First-principles data

LAK predicts that the (010) surface of HfTiO4 (space group Pc) (5.3 Å film) has an ionization energy of 8.44 eV.
PET-OMAD-S+D3(BJ) (machine-learned potential) predicts that the yttrium scandium indium nitride Y2Sc3InN6 (space group No. 8) has a shear modulus (Hill average) of 127.2 GPa, a Young's modulus (Hill average) of 311.8 GPa, a highest zone-centre vibration of the computed cell of 657.0 cm⁻¹ and an energy of mixing from Sc5InN6 and Y5InN6 in the C2/m structure of 40.38 meV/atom.
r2SCAN gives NbZr2CN2 (space group No. 44) a formation energy of -1.50 eV/atom.
PBEsol predicts that the (0001) surface of intermetallic Ir3Pt (space group No. 194) (6.7 Å thick film) has a surface energy of 2.22 J/m2.
PET-OMat-S (machine-learned potential) gives Hf3Zr2N5 (space group R-3m) a bulk modulus of 243 GPa.
revPBE gives a film, in (0001) orientation, of vanadium disilicide (thickness t ≈ 8 Å) a work function of 3.98 eV.
PBE+D3 predicts that the (111) surface of cubic sodium sulphide (7.5 Å thick film) has an electron affinity of 1.11 eV.
PBEsol predicts that the (001) surface of zinc diphosphide (space group No. 92) (13.8 Å thick film) has an electron affinity of 3.61 eV.
PBE gives a 2D sheet of niobium tin sulfide NbSnS4 (space group No. 12) (1 monolayer) (remark: doubtful: it includes the strain energy of another functional's geometry) a formation energy of -0.58 eV/atom.
PBEsol predicts that In at the Mg position (7-fold site) in α-magnesium antimonide (1 out of 18) has a lattice constant a of 4.568 Å, a lattice constant c of 7.196 Å, a mean distance from the doped site to its 7 nearest neighbours of 3.028 Å and a change in volume per atom of 0.779 %.
PBEsol gives a film, in (001) orientation, of cuprous sulfide (≈8 Å thick, Cu → Li substitution at the outermost Cu sites) an electron affinity of 2.61 eV.
AM05 gives the (110) surface of titanium vanadium silicide TiVSi4 (space group No. 22) (6.0 Å thick film) (remark: doubtful: it includes the strain energy of another functional's geometry) a surface energy of 2.79 J/m2.
rVV10 predicts that Ta2W2S3Te3Se2 (space group No. 156) has a volume of 22.9 Å³/atom.
revPBE gives the (100) surface of TiZrPbSrO6 (space group No. 82) (11.4 Å thick film) an electron affinity of 2.98 eV.
HSE06@PBE predicts that As substituting for Se in Na2MgSe2 (space group Ibam) (1 in 12) has a calculated widest gap near the Fermi level of 1.322 eV, a calculated gap between filled and empty levels of 0.987 eV, a net spin moment of the cell of 1 μB and a largest spin moment on one atom of 0.252 μB.
r²SCAN+rVV10 predicts that Ta substituting for Hf (site 1 of 2) in Hf3ZrS8 (space group P-3m1) (1 in 9) (remark: doubtful: the moment doesn't fit the electron count, so bands are partly filled on this k-mesh) has a net spin moment of the cell of 0.625 μB and a largest spin moment on one atom of 0.208 μB.